First-principles data

When SrLaZn2 (P4/mmm) is calculated with DFT-r2SCAN, the imaginary part of the dielectric constant due to interband transitions at 0.5 eV is 51, the imaginary part of the dielectric constant due to interband transitions at 0.75 eV is 48, the imaginary part of the dielectric constant due to interband transitions at 1 eV is 34, the imaginary part of the dielectric constant due to interband transitions at 1.25 eV is 21, the imaginary part of the dielectric constant due to interband transitions at 1.5 eV is 21 and the imaginary part of the dielectric constant due to interband transitions at 2 eV is 17.
When BaPt₃In₄ (P4/mmm) is calculated with DFT-r2SCAN, the imaginary part of the dielectric constant due to interband transitions at 0.5 eV is 73, the imaginary part of the dielectric constant due to interband transitions at 0.75 eV is 54, the imaginary part of the dielectric constant due to interband transitions at 1 eV is 33, the imaginary part of the dielectric constant due to interband transitions at 1.25 eV is 23, the imaginary part of the dielectric constant due to interband transitions at 1.5 eV is 14 and the imaginary part of the dielectric constant due to interband transitions at 2 eV is 9.6.
We ran DFT-r2SCAN on LaTcNiSi₂ (I4̄m2) and found that its imaginary part of the dielectric constant due to interband transitions at 3 eV is 11 and its imaginary part of the dielectric constant due to interband transitions at 5 eV is 8.2.
When ScPt₂ (C2/m) is calculated with DFT-r2SCAN, the imaginary part of the dielectric constant due to interband transitions at 0.5 eV is 21, the imaginary part of the dielectric constant due to interband transitions at 0.75 eV is 29, the imaginary part of the dielectric constant due to interband transitions at 1 eV is 31, the imaginary part of the dielectric constant due to interband transitions at 1.25 eV is 29, the imaginary part of the dielectric constant due to interband transitions at 1.5 eV is 28 and the imaginary part of the dielectric constant due to interband transitions at 2 eV is 22.